With HSE06 ΔSCF on r2SCAN+rVV10 geometries, we obtain for an O atom (in C4H10AlO3; bonded to O and Al; accepting an H bond from O) of the adsorbed product of the step O-AlEt2* + O3 → O-AlEt(OOOEt)* (earlier: AlEt3 monomer binds at O-H and loses Et as C2H6) on α-cristobalite SiO2(101) with 4.9 single silanols per nm² (coverage 0.61 per nm²) (remark: its lab check passed, but had no case like this; the product may have lower forms) an O 1s BE (vs. E$_{vac}$ of the adsorbate-free surface, one-point calibration to experiment) of 537.72 eV and an O 1s BE shift from the substrate signal of -0.24 eV. With r2SCAN ΔSCF on r2SCAN+rVV10 geometries, we obtain for a surface O atom (bonded to 3 Hf; 3.2 Å below the adsorbate-free surface's top heavy atom) beside intact adsorbed SiH(NMe2)3 on fluorinated (-111) face of monoclinic-phase HfO$_2$ carrying 18.3 fluorine atoms per square nanometer (coverage 0.76 per nm²) (remark: its lab check passed, but had no case like this; the surface is metastable, as it has a lower form; a bond of the surface opens) an O 1s BE (vs. E$_{vac}$ of the adsorbate-free surface, one-point calibration to experiment) of 537.46 eV, an O 1s BE shift from the substrate signal of -0.38 eV, an initial-state part of BE(O 1s) − BE(substrate O 1s) of -0.37 eV and a relaxation contribution to the O 1s chemical shift with respect to the substrate peak of -0.01 eV. With r2SCAN ΔSCF on r2SCAN+rVV10 geometries, we obtain for a surface O atom (bonded to 2 H and Al; donating an H bond to Cl; 0.2 Å above the adsorbate-free surface's top heavy atom) beside intact adsorbed HfCl4 on hydroxylated α-Al2O3(1-102), with 4.1 terminal OH and 4.1 bridging OH per nm² (coverage 0.82 per nm²) (remark: its lab check passed, but had no case like this; a bond of the surface opens) an O 1s BE (vs. E$_{vac}$ of the adsorbate-free surface, one-point calibration to experiment) of 539.23 eV, an O 1s BE shift from the substrate signal of 3.41 eV, an initial-state part of BE(O 1s) − BE(substrate O 1s) of 2.18 eV and a relaxation contribution to the O 1s chemical shift with respect to the substrate peak of 1.23 eV. Calculations on an O atom (bonded to H and C, and to Ti of the surface; donating an H bond to F) of intact adsorbed EtOH on fluorine-terminated anatase TiO$_2$(101) with 5.2 terminal and 5.2 bridging F atoms per square nanometre (coverage 0.86 per nm²) with r2SCAN ΔSCF on r2SCAN+rVV10 geometries (remark: its lab check passed, but had no case like this) yield an O 1s BE (vs. E$_{vac}$ of the adsorbate-free surface, one-point calibration to experiment) of 539.61 eV, an O 1s BE shift from the substrate signal of 2.27 eV, an initial-state part of BE(O 1s) − BE(substrate O 1s) of 0.47 eV and a relaxation contribution to the O 1s chemical shift with respect to the substrate peak of 1.80 eV. Calculations on a surface O atom (bonded to 2 H and Zr; donating an H bond to I; 1.0 Å above the adsorbate-free surface's top heavy atom) beside reacted HI (split into I (on Zr) and H (on O)) on hydroxylated m-ZrO$_2$(-111) slab with 4.5 bridge-bonded OH per nm² of surface (coverage 0.75 per nm²) with HSE06 ΔSCF on r2SCAN+rVV10 geometries (remark: its lab check passed, but had no case like this; other products may be lower) yield an O 1s BE (vs. E$_{vac}$ of the adsorbate-free surface, one-point calibration to experiment) of 538.33 eV and an O 1s BE shift from the substrate signal of 3.69 eV.